Computed values

When one Ar atom in amorphous Si46N32C26H28 (SiCN:H, [H] = 21 at.%) (transition state at the bottleneck of one simulation cell, in a ring of 9 Si, 4 C and 5 N atoms, centered 1.34 Å from the nearest atom of the unperturbed glass, shortest contact Ar–H 2.05 Å) is calculated with r²SCAN+rVV10 (remark: the glass is a bond-switching model), the Bader effective charge of argon is -0.03 e, the Δr_max of the host atoms is 1.17 Å and the glass strain energy is 1.24 eV.
When a 4-layer stack of BN in Ab Ca Ac Cb stacking (sites lettered from the bottom, anions in capitals) is calculated with rev-vdW-DF2 with spin-orbit coupling (remark: not checked against measurements), the valence band edge vs. the vacuum level above the top surface (at 0.93 of the way along Γ→K) is -5.922 eV, the VBM weight on layer 1 from the bottom is 5 %, the VBM weight on layer 2 from the bottom is 45 %, the VBM weight on layer 3 from the bottom is 45 %, the VBM weight on layer 4 from the bottom is 5 % and the conduction band edge at M with respect to the vacuum level above the slab is -1.613 eV.
When AlCpI2 adsorbed on Al/Rh-terminated RhAl(110) is calculated with detailed balance with unit sticking on r²SCAN+rVV10//rev-vdW-DF2 (remark: the same calculation in rev-vdW-DF2 missed its lab check on binding energies; some starts fell apart, so it may be short-lived), the common logarithm of the desorption rate coefficient k_des in s⁻¹ at 200 °C is -17.6, the common logarithm of the desorption rate coefficient k_des in s⁻¹ at 300 °C is -11.2 and the common logarithm of the desorption rate coefficient k_des in s⁻¹ at 400 °C is -6.7.
We ran RPBE//r²SCAN+rVV10 on the reaction O-H* + O-AlCl2* → (O)2AlCl* + HCl (later ligand exchange; following O-H* + AlCl3 → O-AlCl2* + HCl; the grafted Al is bonded to one O and two OH of the surface) on hydroxylated (0001) surface of α-Al2O3 with a bridging OH density of 15.3 nm⁻² (1.37 nm² slab cell) (remark: not checked against measurements) and found that its reaction energy to the separated products is 0.33 eV, its best-site reaction energy, products separated is 0.27 eV, its reaction energy, final state = products on the surface before desorption is 0.35 eV and its energy required to desorb the gaseous product is -0.03 eV.